Computed values

RPBE//r2SCAN+rVV10 run on amorphous SiO2 with a free OH density of 1.4 nm⁻², etch step (*O)3SiF + HF(g) + NH3(g) → (*O)2SiF2 + *OH + NH3(g) (HF breaking the Si-O back bond, with NH3 as the proton's relay), site: Si, initial bonds: F 1.58 Å, O 1.63 Å, O 1.63 Å, O 1.65 Å, bond broken: 1.65 Å, cell area: 1.45 nm² (remark: r2SCAN+rVV10 missed its lab check on barriers; a barrierless path may exist; a higher saddle may lie on the way; one patch of a glass that a learned potential made; one site of one small amorphous model; the saddle covers only a later part of the step; the saddle covers only part of the step; the surface is metastable, as it has a lower form) finished: energy barrier for the back reaction from the adsorbed product complex = 1.40 eV
PBEsol run on Si(100)-(2×1) with 0.5 ML OH and 0.5 ML H (one of each on every dimer, OH all on one side of the row), band of the antisymmetric Hf-O stretch of O bonded to Hf and Si (mixed with the Si-O stretch of O bonded to Hf and Si; one mode per cell) at the reacting site after the step O-H* + O-HfCl3* → (O)2HfCl2* + HCl (earlier: HfCl4 binds at O-H and loses Cl as HCl), computational cell 1.2 nm² in area (remark: not checked against measurements; the product may have lower forms) finished: IR intensity per cell with the field normal to the surface = 0.1 km/mol
LAK + Landauer transport run on substitutional Ni on the Sc sublattice at the Σ3 (112)[1-10] symmetric tilt boundary in L12 Al3Sc, solute coverage of 0.61 nm⁻² (remark: the same calculation in r2SCAN missed its lab check on pure metals' clean boundaries; may not be converged) finished: segregation-induced change in GB specific resistance = 0.13 fΩ m², specific resistance (resistance × area) = 1.91 fΩ m², average electron reflection coefficient = 51.7 %, G/A (Landauer) = 0.2711 ×10¹⁵ S/m²
HSE06 run on monoclinic HfO2, (Mg_{Hf} + Ta_{Hf}) complex, lowest formation energy configuration for each q (remark: the supercell may bias an open shell's anisotropy; not checked against measurements) finished: change in defect formation energy at -1.5% volumetric strain under hydrostatic deformation, charge state -2, Fermi level at the VBM = 14 meV, change in defect formation energy at +1.5% volumetric strain under hydrostatic deformation, charge state -2, Fermi level at the VBM = 17 meV, E_form(ε_biax = -2%) − E_form(ε_biax = 0), (001) plane, q = -2, EF = EV = 50 meV, E_form(ε_biax = +2%) − E_form(ε_biax = 0), (001) plane, q = -2, EF = EV = -46 meV, ΔEf (q = -2, EF = E_VBM) at -1% strain under uniaxial stress along [100] = 78 meV, ΔEf (q = -2, EF = E_VBM) at +1% strain under uniaxial stress along [100] = -77 meV
HSE06 on r2SCAN geometries run on amorphous InGaZnO4 generated with a cooling rate of 3 K/ps, In atom (bonded to 6 O at 2.09 to 2.47 Å), defect-free quenched configuration #6 (remark: such values missed their lab check, which had only other elements; a learned potential made the glass) finished: ¹¹⁵In NQCC (C_Q) = -154 MHz
HSE06 on r2SCAN geometries run on amorphous In-Ga-Zn oxide (In:Ga:Zn = 2:1:3), O atom (bonded to 3 In at 2.08 to 2.14 Å), defect-free, quenched sample 4 (remark: such values missed their lab check; a learned potential made the glass) finished: ¹⁷O quadrupolar coupling constant C_Q = 5.65 MHz
CCSD(T)//PBE0-D3(BJ) run on the gas-phase reaction AlCl2(O2CH) → AlCl2 + O2CH (remark: not checked against measurements; a large T1 diagnostic; the program warned about an electronic state) finished: bond dissociation enthalpy, ΔH_298 = 578.3 kJ mol⁻¹
rev-vdW-DF2 run on reaction Ru(C6H6)(chd)(g) + 12 NH3(g) → Ru(s) + 12 HCN(g) + 19 H2(g), chd: 1,3-cyclohexadiene (remark: this method missed its lab check, putting depositions too far uphill) finished: ZPE-uncorrected reaction energy (electronic energies only) = 24.77 eV, Gibbs free energy of reaction at 200 °C and 1 bar partial pressure of each gas = 8.67 eV, Gibbs free energy of reaction at 300 °C and 1 bar partial pressure of each gas = 6.23 eV, Gibbs free energy of reaction at 400 °C and 1 bar partial pressure of each gas = 3.75 eV